DFT results

reaction Pt(CH2CHCH2)2* → Pt(CH2CHCH2)(CH2CHCH)* + H* on Si-terminated PtSi(011) (axes b < a < c) precovered with 3.8 N(CH3)2 per nm², 1.58 nm² cell
functional: RPBE//rev-vdW-DF2
remark: the reactant is unbound in this method, so this means little
activation energy from the adsorbed reactant: 1.57 eV

amorphous phase of As₂Se₃, reaction Se-Se + H2 → Se-H + H-Se of one molecule with one Se-Se bond, lowest found in a search over such bonds
functional: rev-vdW-DF2 on r2SCAN+rVV10 geometries
remark: the same calculation in r2SCAN+rVV10 missed its lab check on reaction energies; a learned potential made the glass
ΔE_r with respect to the isolated gas molecule and the empty glass host (exothermic if < 0): 0.11 eV